{"compound": "In on Si's site with added H near the interface of SiO2 on Si0.75Ge0.25(001) strained to Si", "system": "3.5 Å into the Si0.75Ge0.25 from interface 1", "method": "DFT (r2SCAN)", "remark": "one site in one model; shallow levels aren't counted", "q (E_VBM ≤ EF ≤ E_CBM, Si0.75Ge0.25) [e]": 0.00}